Simulation summary

| formula | space group | method | result |
|---|---|---|---|
| tetragonal FrCmTe4 | P4/nbm, No. 125 | r2SCAN+rVV10 | size of the spin moment μS per curium atom with spin-orbit interaction included 6.74 Bohr magnetons |
| trigonal CrSeBr (chromium selenide bromide) | P3m1, No. 156 | r2SCAN+SOC | anisotropy constant K -0.30 MJ/m³; magnetic anisotropy ΔE -0.13 meV per magnetic atom; μ₀M_spin 0.50 T |
| YRuRhB2 | I-4m2 | r2SCAN | atomic volume 14.2 Å³/atom |
| monoclinic intermetallic Pd3Au2Al2 | C2/m, No. 12 | r2SCAN | optical absorption per unit volume of a small spherical particle in water between 400 and 700 nm 23 μm²/μm³; optical absorption per unit volume of a small spherical particle in water between 700 and 1350 nm 4.9 μm²/μm³ |
| monoclinic titanium niobium sulfide (TiNbS4) | P2/m, No. 10 | r2SCAN+rVV10 | elastic constant C11 162 GPa; elastic constant C12 33.1 GPa; elastic constant C13 10.5 GPa; elastic constant C22 165 GPa; elastic constant C23 11.2 GPa; elastic constant C33 44.7 GPa |
| monoclinic intermetallic HfTiAu6 | C2/m, No. 12 | r2SCAN | ρλ along the worst axis 28.5 ×10⁻¹⁶ Ω m² |
| tetragonal intermetallic Sc2MgCu2 | P4/mbm, No. 127 | r2SCAN | L* value 80; a* (CIELAB colour) 0.00; b* (CIELAB color) 5; C* value in CIELAB color space 5 |
| monoclinic rubidium zinc oxide (Rb2Zn2O3) | C2/m, No. 12 | r2SCAN | average QTAIM atomic volume of Rb 23.4 Å³; average QTAIM atomic volume of Zn 11.0 Å³; average QTAIM atomic volume of O 15.3 Å³ |
| monoclinic AgFeO2 (silver iron oxide) | C2/c, No. 15 | r2SCAN+U | mean local plus induced spin moment per Fe atom 5 Bohr magnetons |
| tetragonal barium magnesium bismuth fluoride (BaMgBiF) | P4/nmm, No. 129 | r2SCAN+rVV10 | formation energy -2.12 eV/atom |
| orthorhombic MnAl6 | - | r2SCAN | Mn 3d projected DOS at the Fermi level (states/eV per Mn atom) 0.78; Al 3p projected DOS at the Fermi level (states/eV per Al atom) 0.15 |
| tetragonal nickel thorium selenide (NiTh5Se4) | I4/m, No. 87 | r2SCAN+rVV10 | plasma frequency 2.56 eV; square root of the mean-square Fermi velocity 3.28 ×10⁵ m/s; interconnect figure of merit ρλ 27.4 ×10⁻¹⁶ Ω m²; smallest intraband plasma frequency 2.16 eV; maximum plasma frequency 3.22 eV; figure of merit ρλ along the optimal transport axis 19.4 ×10⁻¹⁶ Ω m² |